Calculated properties

| formula | symmetry | case | method | remark | energy of defect formation with the Fermi level at the gap centre [eV] |
|---|---|---|---|---|---|
| Bi2MgO4 | C2/m | interstitial Mg, in the growth that favours it most | r2SCAN with HSE06 band edges | further charges may be stable | 1.88 |
| AuO₃Sb | C2/m, No. 12 | v(O), 4i site at (0.45, 0, 0.68), in equilibrium with the host's decomposition products | r2SCAN with HSE06 band edges | The perfect crystal gains by a distortion that a defect or a carrier set off in another calculation, so it is probably unstable at 0 K, and these numbers are for the undistorted form | 2.82 |